Calculated properties

When AgRhGeO4 (Pnma) is calculated with r2SCAN, the calculated energy gap is 1.49 eV.

We ran r2SCAN+rVV10 on TiAuCd3 (P4/nmm) and found that its calculated energy gap is 0.00 eV.

When ordered GeI1.5Cl0.5 (P3m1) is calculated with HSE06, the calculated energy gap is 2.28 eV.

We ran r2SCAN on AgMoNbO6 (P-1) and found that its calculated energy gap is 1.54 eV.

We ran r2SCAN on ordered Sn0.5Si0.5F3 (P3) and found that its calculated energy gap is 5.41 eV.

We ran HSE06 on Cl4CuLi3 (Pm-3m) and found that its calculated energy gap is 2.71 eV.

When ErNb4C5 (R-3m) is calculated with r2SCAN (remark: 4f levels left out), the calculated energy gap is 0.00 eV.

When In3PSe3Sn (P3m1) is calculated with HSE06, the calculated energy gap is 0.88 eV.